* diamond cubic Si (Fd-3m), interstitial N next to interstitial O, charge 0, spin 1/2, about Cs symmetry, nucleus: Si with 4 Si at 2.36 to 2.43 Å, 5.63 Å from the atom with the most spin: PBEsol on HSE06 geometries (remark: this charge is never the stable one) Voronoi atomic spin population ρ 0.048 electrons